Calculated properties

[PBEsol] ordered Si0.75Ge0.25O2 (#5): electron band mass = 0.59 m0
[r²SCAN] Pb2ZrHfO6 (Pmm2): electron band mass = 0.33 m0
[LAK] Li2NbBiO6 (lithium niobium bismuth oxide) (#146), uniaxial strain ∥ [0001]: -1%: electron band mass = 0.70 m0
[PBEsol+U] Pb2TiSnO6 (lead titanium tin oxide) (#38): electron band mass = 0.41 m0
[PW91] RbAuSe (rubidium gold selenide) (#63), (100) in-plane biaxial strain of +2.4%, no out-of-plane cell relaxation: electron band mass = 0.58 m0
[LDA] ordered Sn0.5Si0.5O2 (#65), at 3 GPa: electron band mass = 0.30 m0
[GLLB-SC] Ge2SbScSe5 (#156) (remark: doubtful): electron band mass = 0.35 m0
[LDA] InGa2AlO6 (indium gallium aluminum oxide) (#146): electron band mass = 0.27 m0
[PBEsol] Sr3ZrTi2O9 (strontium zirconium titanium oxide) (#164), (11-20) biaxial strain, ε = +0.75%: electron band mass = 0.57 m0
[PBE] LaLi2AlO4 (lanthanum lithium aluminum oxide) (#12), at 10 GPa: electron band mass = 0.95 m0
[LDA] ordered Hf0.5Zr0.5O2 (#59), uniaxial strain ∥ [100]: +1%: electron band mass = 0.83 m0
[PBEsol] ordered In0.75Al0.25P (#8), in the Ga3AlP4 lattice: electron band mass = 0.33 m0
[PBE] ordered Ga1.5Al0.5O3 (#146), (0001) in-plane biaxial strain of +3%, no out-of-plane cell relaxation: electron band mass = 0.22 m0
[PBE] TiO2 (titanium oxide) (#225), in the ZrO2 lattice: electron band mass = 0.92 m0 [experimental value: unstrained TiO2 (anatase, I41/amd): electron mass = 1 m_e (single crystal)]
[r²SCAN+rVV10] ordered In0.25Ga0.75S (#156), (0001) in-plane biaxial strain of +2%, no out-of-plane cell relaxation: electron band mass = 0.20 m0
[r²SCAN] HfTi2SiO8 (Pmmm): electron band mass = 1.01 m0
[r²SCAN] ordered Hf0.25Zr0.75O2 (#121), at 3 GPa: electron band mass = 0.85 m0
[non-SCC DFTB+LJ (tight binding)] h-BN (#194): electron band mass = 0.57 m0
[r²SCAN] Al8P7As (Pmm2), +2% uniaxial strain along [010]: electron band mass = 0.34 m0
[PBE+D4] Hg2SeTe6Zn5 (#44): electron band mass = 0.04 m0
[PBE+D3(BJ)] B2CdI8 (#164): electron band mass = 0.70 m0
[PBE] Sc5AlN6 (scandium aluminum nitride) (#12), uniaxial strain ∥ [100]: -0.5% (remark: doubtful: the gap is so narrow that the bands may be inverted): electron band mass = 0.25 m0
[PBEsol] Ge2O6ScTa (#225): electron band mass = 0.28 m0
[rev-vdW-DF2] ClGa2P (#187): electron band mass = 0.76 m0